Simulation summary

At the DD-PBE0 on HSE06 geometries level, a hafnium atom occupying an aluminum lattice site (Hf_Al) in alpha-Al2O3 (charge 0, spin 1/2, about C3 symmetry, nucleus: O with 4 Al at 1.86 to 1.98 Å, 3.3 Å from the atom with the most spin, mean of 3 alike) shows an isotropic ¹⁷O hyperfine coupling a of -19.7 MHz, an axial ¹⁷O hyperfine coupling b (A∥ = a + 2b) of -1.86 MHz, a quadrupole coupling eQVzz/h of ¹⁷O of 2.30 MHz and a net spin on the atom (in its Voronoi cell) of 0.030 electrons. According to DFT-HSE06, an arsenic–carbon defect pair (As_Si–C_O) in quartz (SiO2) in P3221 (charge 0, spin 1/2, about C1 symmetry, nucleus: O with 1 Si at 1.61 Å and 1 As at 1.80 Å, 2.74 Å from the atom with the most spin) has an isotropic ¹⁷O hyperfine coupling a of -14.8 MHz, an axial ¹⁷O hyperfine coupling b (A∥ = a + 2b) of -5.26 MHz, a quadrupole coupling eQVzz/h of ¹⁷O of -6.13 MHz, a field-gradient asymmetry η of 0.49, a net spin on the atom (in its Voronoi cell) of 0.029 electrons and a net s spin on the atom (in its PAW sphere) of 0.002 electrons. At the PBEsol on HSE06 geometries level, a carbon interstitial defect (C_i) in monoclinic HfO2 (charge +3, spin 1/2, about C1 symmetry, nucleus: O with 1 C at 1.36 Å and 3 Hf at 2.19 to 2.33 Å, 1.36 Å from the atom with the most spin) (remark: this charge is never the stable one) shows an isotropic ¹⁷O hyperfine coupling a of -29.5 MHz, an axial ¹⁷O hyperfine coupling b (A∥ = a + 2b) of -17.3 MHz, a quadrupole coupling eQVzz/h of ¹⁷O of -7.02 MHz and a net spin on the atom (in its Voronoi cell) of 0.100 electrons. At the DFT-HSE06 level, a vacancy of In in bixbyite In2O3 in Ia-3 (charge -2, spin 1/2, on the In site with 6 O at a mean 2.19 Å, about C1 symmetry, nucleus: O with 3 In at 2.09 to 2.15 Å, 3.04 Å from the atom with the most spin) (remark: this charge is never the stable one) shows an isotropic ¹⁷O hyperfine coupling a of -9.96 MHz, an axial ¹⁷O hyperfine coupling b (A∥ = a + 2b) of -7.38 MHz, a quadrupole coupling eQVzz/h of ¹⁷O of 2.92 MHz, a field-gradient asymmetry η of 0.49, a net spin on the atom (in its Voronoi cell) of 0.042 electrons and a net s spin on the atom (in its PAW sphere) of 0.002 electrons. According to r2SCAN on HSE06 geometries, a vacancy of O next to interstitial H in monoclinic ZrO2 in P21/c (charge -2, spin 1/2, on the O site with 4 Zr at a mean 2.21 Å, about C1 symmetry, nucleus: O with 4 Zr at 2.13 to 2.29 Å, 2.29 Å from the atom with the most spin) (remark: in a test radical the isotropic part was over 25% off the all-electron value) has an isotropic ¹⁷O hyperfine coupling a of -6.83 MHz and an axial ¹⁷O hyperfine coupling b (A∥ = a + 2b) of -3.07 MHz. According to r2SCAN on HSE06 geometries, an oxygen divacancy (V_O–V_O) in Hf1 O4 Si1 in I41/amd (charge -1, spin 1/2, about C1 symmetry, nucleus: O with 1 Si at 1.62 Å and 2 Hf at 2.23 to 2.27 Å, 2.27 Å from the atom with the most spin) (remark: this charge is never the stable one; in a test radical the isotropic part was over 25% off the all-electron value) has an isotropic ¹⁷O hyperfine coupling a of -20.6 MHz and an axial ¹⁷O hyperfine coupling b (A∥ = a + 2b) of -1.65 MHz.